Simulation summary

compound	space group	method	remark	ΔEf [eV per atom]
Ta₂Ir₂Zn	P4/mbm, #127	PBEsol	-	-0.3
AlSn₂TaO₆	Fm3̄m, #225	PBEsol	-	-2.2
PbGa₂Se₂Te₂	Cccm, #66	HSE06	-	-0.5
V₃PtB₄	Pmmm, #47	optB86b-vdW	doubtful: it includes the strain energy of another functional's geometry	-0.7
Mn₃GeTe₄	I4̄2m, #121	PBEsol	not the ground state	0.2
Cd2SSe	P4/mmm	PET-OMAD-S (machine-learned potential)	-	-0.5
ScLaAl₂O₆	P3̄m1, #164	r2SCAN	-	-3.4
SnAlF₅	Immm, #71	PBEsol	-	-2.9
Cu₂HgSiSe₄	I4̄2m, #121	MACE-MPA-0 (machine-learned potential)	-	-0.3
CdTiSi₂O₇	C2, #5	RPA@r²SCAN	-	-2.8
Ti5Pb	Cmmm	SOGGA11	-	-0.1
MoFe₂Ge	Ama2, #40	mBEEF	doubtful: it includes the strain energy of another functional's geometry	0.0
Ba₂RuCdN	P4/mmm, #123	HSE06	-	-0.3
Cs₃H₂F	Cmmm, #65	LDA	doubtful: it includes the strain energy of another functional's geometry	-1.1
Nb₃Se₂Te₄	P6̄m2, #187	rev-vdW-DF2	-	-0.5
SrPbSCl₂	P2/m, #10	rev-vdW-DF2	-	-1.8